Computed values

Si7C (I-42m)
functional: r²SCAN+rVV10
volume: 17.1 Å³ per atom

Nb3Cr3C (#227), W_Cr (6-fold site), 1 in 12
functional: hybrid DFT (HSE06)
remark: doubtful: the average over energy may be far from the value at the Fermi level itself, and can even change the other way
density of states N(E) averaged over approximately EF ± 0.4 eV: 0.354 states/eV per atom

ZrPtGe(001) surface (#62), 11.5 Å film
functional: DFT (PBEsol)
vacuum work function: 4.06 eV

TiPdAu2 (#59)
functional: DFT (PBEsol)
enthalpy of formation: -0.49 eV per atom

Ta4MoCr(110) surface (#123), 8.9 Å film
functional: hybrid DFT (HSE06)
calculated band-gap energy: 0.00 eV

Ba2Ag4SnGe3 (#115), neutral V_Ag (site 3 of 3), 40-atom cell, from the pure elements
functional: DFT (r2SCAN)
formation energy E_f: 0.55 eV

Cd4SeSTe2 (#82)
functional: mBJ
hole conductivity effective mass (directional harmonic mean): 0.420 m₀

VMo4(010) surface (#12), 8.7 Å film
functional: rev-vdW-DF2
vacuum work function: 4.93 eV

half-Heusler LiAlSi, Ge_Si, 1 in 16
functional: PET-OMat-S (machine-learned potential)
ΔE_sub: -0.26 eV

MgPb3SnS5 (#8), In_Pb (site 2 of 3), 1 in 9
functional: DFT (r2SCAN)
unit cell dimension a: 13.74 Å
b lattice parameter: 4.047 Å
lattice parameter c: 10.17 Å
⟨dNN⟩ (dopant site, 6-fold coordination): 2.867 Å
per-atom volume change ΔV/V0: -1.295 %

Cu4Sn3Pb5 (#215)
functional: DFT (PBEsol)
enthalpy of formation: 0.13 eV per atom

AlB2 (#191), Sn_Al, 1 in 8
functional: DFT-LDA
remark: doubtful: it includes the strain energy of another functional's geometry
ΔE_sub: 3.54 eV

AgBi2Se3Cl (#11), I_Cl, 1 in 4
functional: hybrid DFT (HSE06)
calculated widest DOS gap near the Fermi level EF: 1.171 eV
calculated energy gap between occupied and unoccupied states: 1.171 eV

Hf4IrZn3 (#47), neutral Zn_Hf (next to 8 Zn), 32-atom cell
functional: DFT (r2SCAN)
average displacement of first-nearest-neighbor atoms away from the defect site: -0.139 Å
largest atomic shift in the host crystal: 0.153 Å

MoCo2(001) surface (#63), 8.2 Å film
functional: PBEsol+DMFT
largest long-lived d-shell local moment in the paramagnetic state: 0.436 Bohr magnetons
instantaneous d-shell moment (maximum over sites): 1.818 Bohr magnetons
quasiparticle mass renormalisation: 1.604

ZrNbCN (Pmm2), O substituting for N (next to 4 Nb and 2 Zr), 1 in 8
functional: hybrid DFT (HSE06)
density of states N(E) averaged over approximately EF ± 0.4 eV: 0.223 states/eV per atom

PtAuGa2, (110) surface slab, about 9 Å thick (on the ordered crystal's own axes), with Zn for the outermost Ga
functional: DFT (PBEsol)
nearest-neighbor distance averaged over all atoms: 2.506 Å
distance between the outermost atomic planes: 7.760 Å
nearest-neighbour separation between a substitutional atom and the host film: 2.488 Å

VTe2 (P-6m2), neutral Te vacancy (site 1 of 4), 36-atom cell
functional: PBEsol+DMFT
largest long-lived d-shell local moment in the paramagnetic state: 1.541 Bohr magnetons
instantaneous d-shell moment (maximum over sites): 2.345 Bohr magnetons

SrMg6Al2 (#123), neutral Sr_Mg (site 1 of 3), 72-atom cell
functional: DFT (r2SCAN)
average displacement of first-nearest-neighbor atoms away from the defect site: 0.168 Å
largest atomic shift in the host crystal: 0.198 Å

YScAl4 (#216), Mg_Sc, 1 in 8
functional: vdW-DF3-opt1
density of states N(E) averaged over approximately EF ± 0.4 eV: 0.549 states/eV per atom

Pd6Au5Al (#71), neutral V_Pd (next to 1 Al, 7 Au and 5 Pd), 24-atom cell
functional: hybrid DFT (HSE06)
density of states N(E) averaged over approximately EF ± 0.4 eV: 0.236 states/eV per atom

CaSc4Ga5 (P4/mmm), (110) surface, 7.1 Å film
functional: DFT (r2SCAN)
nearest-neighbor distance averaged over all atoms: 2.889 Å
slab thickness between the outermost nuclei: 5.609 Å
shortest interatomic distance: 2.818 Å

NiCuAl2 (Fm-3m), (110) surface, 4.1 Å film
functional: vdW-DF2
remark: doubtful
density of states N(E) averaged over approximately EF ± 0.2 eV: 0.320 states/eV per atom

Co2NiCu (#156)
functional: DFT (r2SCAN)
net magnetization: 1.06 Bohr magnetons per atom

TaO (Pm-3m), (110) surface, 9.9 Å film
functional: hybrid DFT (HSE06)
vacuum work function: 3.13 eV

BaBePH (#156)
functional: rVV10+SOC
c13: 34.11 GPa
c33: 107.0 GPa
c44: 50.94 GPa
VRH Poisson's ratio: 0.213
aggregate compressional wave velocity VP: 5.225 km s⁻¹
aggregate shear-wave velocity VS: 3.155 km s⁻¹

In2Al2GaP3S3 (#25)
functional: DFT (r2SCAN)
remark: doubtful
electron band mass: 0.27 m₀

Ta2Ir2AlSb(110) surface (#122), 8.6 Å film
functional: DFT (PBEsol)
calculated band-gap energy: 0.00 eV

Ti3GaO6 (#146)
functional: rMS-RPBEl
net magnetization: 0.30 Bohr magnetons per atom

MgRh4ZnGa2 (P4/mmm), neutral Ga vacancy (site 2 of 2), 32-atom cell
functional: DFT (r2SCAN)
average displacement of first-nearest-neighbor atoms away from the defect site: 0.033 Å
largest atomic shift in the host crystal: 0.059 Å

NbWMo2Te8 (#6), Se_Te (site 7 of 8), 1 in 32
functional: HSE06+D3(BJ)
remark: doubtful: it includes the strain energy of another functional's geometry
ΔE_sub: -0.30 eV

BaCaSi(010) surface (#62), 10.0 Å film
functional: DFT (PBEsol)
calculated smallest direct gap: 0.386 eV